Within PET-MAD-S 1.6+D3(BJ) (machine-learned potential), the (001) face of orthorhombic MgNb2S4 (Pnnm, No. 58) (8.4 Å film) is found to have a surface energy σ of 1.8 J/m^2.
tetragonal Cu8SiGe3 (I4mm, No. 107) was studied in PBEsol, where its cell volume per atom equals 13 Å^3/atom.
Within optB86b-vdW, the (11-20) face of hexagonal CaPtP (P-6m2, No. 187) (22.1 Å film) (remark: doubtful: it includes the strain energy of another functional's geometry) is found to have a surface energy σ of 1.4 J/m^2.
Within rVV10, cubic WO2 (Fm-3m, No. 225) (remark: doubtful: it includes the strain energy of another functional's geometry) is found to have a formation enthalpy of -1.6 eV atom⁻¹. As measured, WO2 (monoclinic, P21/c) has a formation enthalpy of -589.5 kJ/mol (298 K).
Within HISS, the (11-20) face of trigonal Ba6Pd2Zn (P-31m, No. 162) (11.8 Å film) is found to have a vacuum work function of 2.2 eV.
Within PET-MAD-S 1.6 (machine-learned potential), Mg4Au3As (R-3m) is found to have an incompressibility of 71 GPa.
Within HSE06, a vanadium-for-zinc substitution in wurtzite ZnS (1 in 24) (remark: doubtful) is found to have a calculated largest eigenvalue gap in the neighborhood of the Fermi level of 2.028 eV. When undoped ZnS (2H, P63mc) is measured, the band gap is 3.91 eV (2 K, gap at Gamma).
Within LDA, a 2D form of In2Ga2S3Se is found to have a calculated energy band gap of 1.7 eV.